Computed values

| Compound | Symmetry | Functional | Remark | Result |
|---|---|---|---|---|
| hexagonal BaCa2Zn6 | P6/mmm | DFT (r2SCAN) | - | L* 87; colour parameter a* 1; CIELAB b* (+ yellow, − blue) 6; metric chroma C*_ab 6 |
| monoclinic Cu2AgZn6 | C2/m | DFT (r2SCAN) | - | shear modulus G 38.1 GPa; modulus of elasticity in tension 103 GPa; ν 0.35; D_calc 8.48 g/cc; B 112 GPa; Ranganathan–Ostoja-Starzewski anisotropy index 6.1 |
| K2Hg3Ge2S8 | Aea2 | r2SCAN+rVV10 | - | K 3p PDOS per atom integrated over occupied states 6.0; VBM-referenced center of mass of the occupied K 3p partial DOS -13.01 eV; Hg 5d PDOS per atom integrated over occupied states 9.9; VBM-referenced center of mass of the occupied Hg 5d partial DOS -6.61 eV; Ge 4s PDOS per atom integrated over occupied states 1.2; VBM-referenced center of mass of the occupied Ge 4s partial DOS -10.36 eV |
| monoclinic Ca2Au3Ge2 | C2/m | DFT (r2SCAN) | - | optical absorption per unit volume of a small spherical particle in water between 400 and 700 nm 16 μm²/μm³; optical absorption per unit volume of a small spherical particle in water between 700 and 1350 nm 4.9 μm²/μm³ |
| Tm3AuO6 | P-1 | hybrid DFT (HSE06) | 4f levels left out | computed minimum direct band gap 3.70 eV; computed E_g^SOC 3.56 eV; computed smallest same-k valence-to-conduction gap with SOC 3.70 eV |
| monoclinic Ba3Se2S | C2/c | r2SCAN+rVV10 | - | K/G 1.73; speed of sound (longitudinal) 3.97 km s⁻¹; v_t 2.26 km s⁻¹; average elastic wave velocity v_m 2.52 km s⁻¹; Debye temperature 229 K; minimum lattice thermal conductivity 0.44 W/m-K |
| orthorhombic Ba3BAsS7 | Pnma | r2SCAN+rVV10 | - | Bader volume averaged over Ba sites 26.6 Å^3; Bader volume averaged over B sites 4.7 Å^3; Bader volume averaged over As sites 13.6 Å^3; Bader volume averaged over S sites 30.6 Å^3 |
| tetragonal Fe2ZnAl3 | P4/mmm | DFT (r2SCAN) | With all its spins parallel, the crystal lies 73 meV per spin above this order in r2SCAN, which is far less than in the model. So its spins don't follow the model, and none of these values can be relied on | average spin moment per Fe atom including induced moments 1.11 μB |
| orthorhombic Cs2Cu2ZrS4 | C222 | r2SCAN+rVV10 | - | shortest Cu–S distance 2.39 Å; shortest Zr–S distance 2.40 Å; shortest Cs–S distance 3.55 Å |
| LuTiO3Cl | C2/m | DFT (r2SCAN) | - | splitting of the top two valence bands 0.03 eV |
| trigonal MgPuBr6 | P-31m | r2SCAN+rVV10 | - | E_above_hull 48 meV/atom; cohesive energy (E_coh) 3.38 eV atom⁻¹; D_calc 4.76 g/cc; formation energy with SOC -1.596 eV atom⁻¹ |
| orthorhombic Au2SnTe3 | Imm2 | r2SCAN+rVV10 | - | bare intraband plasma frequency ħω_p 1.53 eV; lowest unscreened intraband plasma energy over electric-field directions 1.18 eV; lowest plasmon energy 12.75 eV; solar-weighted absorptance of an optically thick sample 62 %; fraction of daylight transmitted by a 10-nm-thick film 42 %; spectral width of the indefinite-permittivity range 0.00 eV |
| cubic Zr6Fe7Al16 | Fm-3m | DFT (r2SCAN) | - | local magnetic moment on Zr 0.09 μB |
| CaMgIn5 | P4/mmm | DFT (r2SCAN) | - | D(E_F) 0.37 per eV per atom |
| cubic YbMg | Pm-3m | DFT (r2SCAN) | - | imaginary dielectric function ε_2 (interband only) at 3 eV 6.4; imaginary dielectric function ε_2 (interband only) at 5 eV 2.0 |
| orthorhombic Ca5Pd6In | Immm | DFT (r2SCAN) | - | Bader volume averaged over Ca sites 13.3 Å^3; Bader volume averaged over Pd sites 27.2 Å^3; Bader volume averaged over In sites 19.0 Å^3 |
| tetragonal CmSi2 | I4_1/amd | DFT (r2SCAN) | - | optical absorption per unit volume of a small spherical particle in water between 400 and 700 nm 15 μm²/μm³; optical absorption per unit volume of a small spherical particle in water between 700 and 1350 nm 4.3 μm²/μm³ |
| monoclinic BaGaBi2 | C2/c | r2SCAN+rVV10 | - | DOS(E_F) (with SOC) 0.49 per eV per atom |
| Ti5In2Ga | I4/mmm | DFT (r2SCAN) | metallic, and in good metals electrons carry most of the heat | K/G 1.86; speed of sound (longitudinal) 5.39 km s⁻¹; v_t 3.02 km s⁻¹; average elastic wave velocity v_m 3.36 km s⁻¹; Debye temperature 383 K; minimum lattice thermal conductivity 0.93 W/m-K |
| monoclinic Sr2Pd3Ge2 | C2/m | DFT (r2SCAN) | - | Bader volume averaged over Sr sites 19.7 Å^3; Bader volume averaged over Pd sites 23.4 Å^3; Bader volume averaged over Ge sites 21.9 Å^3 |
| rhombohedral Y8C3OS3 | R-3m | DFT (r2SCAN) | - | elastic constant C11 207 GPa; elastic constant C12 57.2 GPa; elastic constant C13 59.9 GPa; elastic constant C33 182 GPa; elastic constant C44 82.3 GPa; elastic constant C14 -17.5 GPa |
| trigonal Fr2Sn(NH2)6 | P-3 | DFT (r2SCAN) | - | effective hole mass parallel to the ab plane 2.1 m₀; hole eff. mass (c direction) 44 m₀ |
| Cr2MoSiO6 | P1 | r2SCAN+U | - | hole mass 18° off [1−11] 1.2 m₀; hole mass 19° off [10−1] 3.7 m₀; hole mass 7° off [110] 4.3 m₀ |
| monoclinic CsGdMo2O8 | P2/c | hybrid DFT (HSE06) | - | computed bandgap energy 5.05 eV |
| Fe2SiS4 | Pnma | r2SCAN shifted to the HSE06 gap | - | n_a(589 nm) 2.80; refractive index for 589 nm light polarised parallel to the b-axis 2.83; n (E ∥ c, λ = 589 nm) 2.83 |
| tetragonal La2Au3ZnAl4 | P-4m2 | DFT (r2SCAN) | - | R at λ = 450 nm 50 %; R at λ = 550 nm 50 %; R at λ = 633 nm 48 %; R at λ = 650 nm 48 % |
| tetragonal Sr2Pd3CuGa4 | P-4m2 | DFT (r2SCAN) | - | mean atomic volume 19.7 Å3/atom |
| MgCoF6 | R-3 | r2SCAN+U | - | elastic constant C11 79.2 GPa; elastic constant C12 -5.5 GPa; elastic constant C13 35.3 GPa; elastic constant C33 114 GPa; elastic constant C44 59.3 GPa; elastic constant C14 -25.2 GPa |
| monoclinic K3Er2YS6 | C2/m | r2SCAN+rVV10 | - | a-axis hole mass m_h,a 0.63 m₀; hole eff. mass (b direction) 0.63 m₀; hole effective mass perpendicular to the ab plane 3.8 m₀ |
| monoclinic EuBS3O12 | C2/c | hybrid DFT (HSE06) | - | computed bandgap energy 2.74 eV |
| triclinic C12H20Cl2PdS2 | P-1 | r2SCAN+rVV10 | - | Cl 3p PDOS per atom integrated over occupied states 5.5; VBM-referenced center of mass of the occupied Cl 3p partial DOS -1.81 eV |
| cubic NbMnCo4 | F-43m | DFT (r2SCAN) | - | logarithmic volume derivative of the magnetic moment 1.04; B 185 GPa |